Simulation summary

near-interface Ga dangling bond backed by three N, SiO2 on the polar faces of GaN, 0.7 Å into the GaN from interface 1, the Ga face, (0001), of GaN against SiO2, total charge 0, reaction: among the atoms of Ga-H + H′2, a step that breaks Ga-O, Ga-H and H-H and forms Ga-H and H-H by r2SCAN + harmonic transition-state theory (remark: one path at one site in one model; a more direct path may be much lower; only H's modes are counted, with one too many at the saddle; no tunnelling; not checked against measurements) → hydrogen-to-deuterium isotope effect on the forward reaction rate at 125 °C 1.6, hydrogen-to-deuterium isotope effect on the forward reaction rate at 400 °C 1.5
a (101) superlattice of rutile TiO2 and ZrO2, 2 and 2 cation planes in turn, stress-free, space group P21/c, the ideal rutile cell's axes by PBEsol (remark: the same calculation in r2SCAN+rVV10 missed its lab check; undoped rutile TiO2 comes out much too soft) → frequency of the a-polarised soft phonon 193 cm^-1, frequency of the b-polarised soft phonon 81 cm^-1, soft-mode frequency (E ∥ c) 172 cm^-1, soft-mode fraction of the ionic dielectric tensor component ε_ion,aa 0.29, b-axis soft-mode contribution normalized to the b-axis ionic dielectric constant 0.34, c-axis soft-mode contribution normalized to the c-axis ionic dielectric constant 0.14
GaN, F–Ca complex (F_N–Ca_Ga), charge 0, spin 1/2, about C1 symmetry, nucleus: N with 4 Ga at 1.93 to 1.96 Å, 1.96 Å from the atom with the most spin, the higher in isotropic coupling's size of 2 such by DD-PBE0 on HSE06 geometries (remark: this charge is never the stable one) → isotropic ¹⁴N hfcc 40.0 MHz, ¹⁴N anisotropic hyperfine constant b (A∥ = a + 2b) 4.23 MHz, quadrupolar coupling constant C_Q for nitrogen-14 0.14 MHz, ∫(ρ↑ − ρ↓) dV over the atom's Voronoi cell 0.094 electrons
WO2Cl2(a) → WOCl2(a) + O(a) on Si-terminated t-WSi2(112) predosed to a coverage of 5.6 I atoms/nm², 1.24 nm² cell by rev-vdW-DF2 (remark: the surface itself rearranges; counts from the reactant's rearranged layer; the top may be too high, as its layer is in a higher form than the reactant's; may include a further rebuilding of the surface) → length of the breaking W-O bond in the transition state 2.85 Å, absolute value of the transition-state imaginary frequency, frozen slab 176 cm^-1, net Bader charge of the adsorbate at the transition state -3.09 e, ZPE correction to E_a,fwd -0.03 eV
Nb in place of one Si atom 2.1 Å below the Sc-terminated ScSi(010) surface, axes c < a < b, Nb relaxes off the site by rev-vdW-DF2 (remark: a host atom moved far off its site) → Nb z-coordinate relative to the top atoms of the clean slab (positive towards vacuum) -1.39 Å, deviation of the niobium atom from the regular lattice position 1.02 Å, closest niobium–silicon contact distance 2.58 Å, closest niobium–scandium contact distance 2.71 Å, atoms-in-molecules (AIM) charge of niobium -0.64 e, maximum host-atom displacement 1.39 Å
Sn-doped monoclinic ZrO2 (P21/c) with 6.25% of cation sites substituted, clamped to the polar phase's (111) plane at +2% biaxial strain, in its own lowest orientation, one quasi-random Zr30Sn2O64 cell by r2SCAN (remark: not checked against measurements) → tr(ε^S)/3 (static, relative) 21.3, static relative permittivity perpendicular to the film plane, strain held fixed, long axis inclined about 55° and twofold axis about 55° to the normal, the normal within the obtuse monoclinic angle 21.9, mean optical dielectric constant 4.98, lowest eigenvalue of the clamped static dielectric tensor 17.8, second-largest principal static permittivity at constant strain 22.5, largest eigenvalue of the static dielectric tensor at fixed strain 23.5
clean Mo(110), band of the symmetric Mo-N stretch of NH bonded to two Mo and N (mixed with the skeletal bend at NH bonded to two Mo and N; one mode per cell) at the reacting site after the step N2H4 → NHNH2* + H* (N2H4 dissociates at a bond to H), 1.1 nm² cell by PBEsol (remark: such values missed their lab check in r2SCAN+rVV10; the product may have lower forms) → vibrational frequency in the harmonic approximation 504 cm^-1
Si, C–Zn complex (C_i–Zn_Si), net spin 1 μB at charge +1 and 0 μB at charge 0 by DD-r2SCAN (remark: it has rearranged away from the named sites; the same atoms are lower as another defect; such values missed their lab check) → emission bandwidth at 0 K for electron capture by a center of charge +1 0.12 eV
gas-phase dissociative ionization e⁻ + VO(OEt)3 → V(OEt)3⁺ + O + 2 e⁻ by r2SCAN-D4//ωB97X-D3(BJ) (remark: not checked against measurements) → thermodynamic threshold (T = 0 K) 12.80 eV
protonolysis reaction WF5I(g) + HI(g) → WF4I2(g) + HF(g) by transition-state theory with Eckart tunneling on PW6B95-D3(BJ)//ωB97X-D3(BJ) (remark: the same calculation in ωB97M-V missed its lab check on rates; part of the path wasn't followed, so the barrier may be higher) → log₁₀[k_∞(100 °C)/(cm³ molec⁻¹ s⁻¹)] -27.8, log₁₀[k_∞(200 °C)/(cm³ molec⁻¹ s⁻¹)] -24.8, log₁₀[k_∞(300 °C)/(cm³ molec⁻¹ s⁻¹)] -22.8, log₁₀[k_∞(400 °C)/(cm³ molec⁻¹ s⁻¹)] -21.4
amorphous In-Ga-Zn-O (In:Ga:Zn = 2:3:1), Zn atom (bonded to 4 O; 1.46 Å from the defect) at an O vacancy with one H 3.9 Å away (charge -1; as H on metal; the missing O was bonded to 1 In, 2 Ga and 1 Zn; the metals nearest to the vacant site are Zn at 1.5 Å, Ga at 1.8 Å, Ga at 2.1 Å, Zn at 2.6 Å and In at 3.6 Å) by LAK on r2SCAN geometries (remark: such values missed their lab check; a learned potential made the glass; metals trap two of the electrons, and in HSE06 such forms are almost never as stable as charge +1) → ⁶⁷Zn quadrupole coupling constant (C_Q) 6.9 MHz
amorphous Ti36Si54C10 (a-Ti36Si54C10), melt-quenched, atoms at rest by LDA + Kubo-Greenwood on PBEsol geometries (remark: the same calculation in r2SCAN missed its lab check on glasses; glasses richer in Si come out far too low; some light atoms bonded to each other; a learned potential made the glass) → residual resistivity 182 μΩ-cm
a-In2O3, O atom (bonded to 3 In at 2.09 to 2.19 Å), defect-free, quenched sample 5 by r2SCAN with semicore states (remark: such values missed their lab check; a learned potential made the glass) → nuclear quadrupole coupling constant C_Q of ¹⁷O 4.65 MHz
Ir(CH2CHCHCH2)* + O* → Ir* + CH2CHCH(CH2)O* on Ir(100) by harmonic transition-state theory on optB88-vdW//rev-vdW-DF2 (remark: the same calculation in rev-vdW-DF2 missed its lab check on barriers; the saddle is only one stage's, and another may be higher; DFT didn't follow the whole path) → log10 of the site-normalized forward rate constant in s⁻¹ at unit coverages, 200 °C -6.3, log10 of the site-normalized forward rate constant in s⁻¹ at unit coverages, 300 °C -3.1, log10 of the site-normalized forward rate constant in s⁻¹ at unit coverages, 400 °C -0.9, log10 of the backward rate constant in site⁻¹ s⁻¹ at 300 °C and unit coverages 2.8
V_O near the interfaces of SiO2 on polar-terminated Al0.25Ga0.75N, 5.9 Å into the amorphous SiO2 from interface 1, the metal face, (0001), of Al0.25Ga0.75N against SiO2, total charge 0, reaction: among the atoms of Si-Si + H2, a step that breaks H-H and forms Si-H and Si-H by r2SCAN + harmonic transition-state theory (remark: one path at one site in one model; a more direct path may be much lower; may include a change elsewhere in the stack; the reactants have a lower arrangement; only H's modes are counted; no tunnelling; not checked against measurements) → hydrogen-to-deuterium isotope effect on the forward reaction rate at 125 °C 2.0, hydrogen-to-deuterium isotope effect on the forward reaction rate at 400 °C 2.0
clean W(110), C atom (in CH2; bonded to 2 H, and to 3 W of the surface) of the adsorbed product of the step Me* → CH2* + H* (earlier: Me is adsorbed alone), coverage 0.88 per nm² by RPBE ΔSCF on r2SCAN+rVV10 geometries (remark: its lab check passed, but had no case like this; the product may have lower forms) → C 1s binding energy (referenced to the Fermi level, calibrated to one measured line) 283.64 eV
clean (0001) surface of β-Si3N4, N atom (bonded to 2 C and Si) of intact adsorbed SiH(NMe2)3, coverage 0.67 per nm² by r2SCAN ΔSCF on r2SCAN+rVV10 geometries (remark: not checked against measurements; the surface is metastable, as it has a lower form; at best metastable, as a reacted form is lower) → N 1s CLS (ref.: N bonded to 2 C and Si in SiH(NMe2)3 gas) 1.04 eV, N 1s XPS binding energy shift due to initial-state effects, relative to N attached to 2 C and Si in 3DMAS vapor 2.01 eV, ΔE_FS, final-state part of the N 1s CLS referenced to N bound to 2 C and Si in gaseous HSi(NMe2)3 -0.97 eV
zinc-blende SiGe [F-43m], Tc on Si's site, an ordered alloy, charge 0, spin 1/2, about D2d symmetry, nucleus: Ge with 3 Si at 2.40 to 2.41 Å and 1 Tc at 2.42 Å, 2.42 Å from the atom with the most spin, mean of 4 alike by HSE06 (remark: the isotropic part lacks core polarization) → isotropic hyperfine coupling A_iso of the ⁷³Ge nucleus 19.1 MHz, ⁷³Ge axial hyperfine parameter b (defined by A∥ = a + 2b) 1.62 MHz
the aqueous equilibrium [Hf(C2H4NO2)(OH)5]²⁻ + C2H5NO2 ⇌ [Hf(C2H4NO2)2(OH)4]²⁻ + H2O, ligand, in any protonation state: glycinate by PBE0-D3(BJ)/SMD//B3LYP-D4 with 12 explicit outer waters (remark: not checked against measurements, and ωB97M-V/SMD's mean absolute error on binding constants is 2.5 log units) → decadic logarithm of K_eq at 25 °C -1.1
hydroxylated wurtzite ZnO(10-10), with 3.0 terminal OH, 3.0 bridging OH and 3.0 H2O per nm², etch step *Zn + *OH + HF(g) + HF(g) → *Zn-F + HF(g) + H2O(g) (HF turning OH into H2O, with a second HF as the proton's relay), 1.34 nm² cell by r2SCAN+rVV10 → highest occupied level of the slab relative to the vacuum level before reaction -5.85 eV, E_LUMO − E_vac of the slab before reaction -4.07 eV, vacuum-aligned highest occupied level of the product slab, free of gaseous products -6.14 eV, slab LUMO energy vs. vacuum after reaction, with any gas-phase product removed -4.36 eV
PbZr0.5Ti0.5O3(001) thin-film capacitor (polar tetragonal P4mm phase) with O-terminated IrO2(101) electrodes at zero bias (short circuit), 11 cation planes thick, ending in (Zr,Ti)O2, ordered alloy, rutile IrO2 strained to fit the film, abrupt single-domain model by PBEsol with a finer k-mesh on r2SCAN+rVV10 geometries (remark: the same calculation in r2SCAN+rVV10 missed its lab check; the electrode is strained by up to 5.9%; an electrode reconstructed; includes any change in the interface's bonding) → switching-induced shift of the electron injection barrier (P away from minus toward the electrode) 1.05 eV
pre-reaction complex of the gas-phase insertion BBr3 + GeH2 → BBr2GeH2Br, singlet by PW6B95-D3(BJ)//ωB97X-D3(BJ) (remark: not checked against measurements) → enthalpy at 298 K with respect to the infinitely separated reactants -103.7 kJ/mol
initially clean Al(100) surface with Cl at a coverage of 3.1 × 10¹⁴ cm⁻², recoil ejection of AlCl from the surface, kick along the outward normal to the group fragment of 1 Al and 1 Cl as a whole with ligands that it shared with its neighbours, which has 6 Al-Al and 1 Cl-Al bonds to the surface and whose Al lies 3.98 Å below the highest atom, 1.27 nm² cell at 0 K, one trajectory after a recoil of 4.351 eV by r2SCAN molecular dynamics → force pulling the fragment of 1 Al and 1 Cl back (at 159.24 fs) 0.39 eV/Å, force pulling the fragment of 1 Al and 1 Cl back (at 202.1 fs) 0.15 eV/Å, force pulling the fragment of 1 Al and 1 Cl back (at 252.74 fs) 0.06 eV/Å, force pulling the fragment of 1 Al and 1 Cl back (at 307.28 fs) -0.01 eV/Å, force pulling the fragment of 1 Al and 1 Cl back (at 357.93 fs) 0.05 eV/Å
NbC [Fm-3m], interstitial N, another low site, N takes a site of C and pushes that atom out, N next to 6 Nb and 1 C, host C displaced off the lattice sites, 0.21 Å from the nearest ideal C site by r2SCAN → minimum N-Nb distance 2.20 Å, minimum N-C distance 2.51 Å
W(110)-electrode/monoclinic HfO2(010)/W(110)-electrode structure, O atom (bonded to 4 Hf at 2.12 to 2.29 Å; 4.0 Å from the defect's centre; 4.1 Å into the monoclinic HfO2(010) from the electrode's outer plane) at N on O's site (1.5 Å outside the electrode's outer plane) in a stack by r2SCAN (remark: one small model of the interface; atoms move off their sites) → ground-state QTAIM charge of O -1.40 e, increase in electron population on the core-hole atom from states within about 1 eV of the Fermi energy 0.00
one additional B atom incorporated in an amorphous Ru50Ta50 matrix, in one cell, at the most stable site, with nearby atoms Ru 2.09, Ru 2.12, Ru 2.13, Ta 2.36, Ru 2.44, Ta 2.47, Ta 2.54, Ta 2.81 Å away by r2SCAN (remark: a learned potential made the glass) → atoms-in-molecules (AIM) net charge on the B atom -0.55 e, B partial volume (approx.) 4.2 Å3, maximum host-atom displacement d_max (found for tantalum) 0.28 Å
Ga substituted at the Zr position in non-crystalline Ru50Zr50, mean over sites by PBEsol on r2SCAN geometries (remark: the same calculation in r2SCAN missed its lab check; a learned potential made the glass; only 1 site gave a value; sites were chosen for an easy hop of the host's atom) → Q − Q_self for the vacancy hop, with Zr as the self-diffusing atom (barrier difference less binding) -0.10 eV
ZrSiO4 [I41/amd], vacancy of O, net spin 0 μB at charge +2 and 1 μB at charge +1 by HISS (remark: one charge is never the lowest (negative U)) → total mass-weighted distortion ΔQ (+2/+1) 6.52 amu^½ Å, largest single-atom relaxation between charge states +2 and +1 0.84 Å
gaseous CF3CF2CH3, name: 1,1,1,2,2-pentafluoropropane by binary-encounter-Bethe (BEB) theory on G0W0 levels//ωB97X-D3(BJ) (remark: not checked against measurements) → total electron ionization cross section at 15 eV 0.0715 Å², total electron ionization cross section at 20 eV 1.39 Å², total electron ionization cross section at 30 eV 4.85 Å², total electron ionization cross section at 50 eV 8.85 Å², total electron ionization cross section at 70 eV 10.6 Å², total electron ionization cross section at 100 eV 11.3 Å²
SiCl4 adsorbed on Si-terminated IrSi(011) (axes b < a < c) precovered with 7.6 Si per nm², 1.57 nm² cell by rev-vdW-DF2 → longest Cl–Si bond in the adsorbed species 2.04 Å
an N vacancy with added H near the interface of Al2O3 on Al0.25Ga0.75N(0001), 1.5 Å into the Al0.25Ga0.75N from interface 1, the Ga face, (0001), of Al0.25Ga0.75N against Al2O3 by r2SCAN (remark: one site in one model; the defect moves or rebonds away from this site; includes a wider rearrangement of the stack; not checked against measurements) → E_b vs. free H atom (E_F = E_c of Al0.25Ga0.75N, > 0 if bound) 2.06 eV
amorphous indium-zinc oxide (1:5 In:Zn), Zn atom (bonded to 4 O; 3.30 Å from the defect) at interstitial H (charge -1; as H on metal; nearest metals Zn at 1.6 Å, Zn at 1.9 Å, Zn at 2.1 Å, Zn at 3.0 Å and Zn at 3.1 Å) by LAK on r2SCAN geometries (remark: such values missed their lab check; a learned potential made the glass; usually not the lowest form at this charge) → ⁶⁷Zn quadrupole coupling constant (C_Q) -21.7 MHz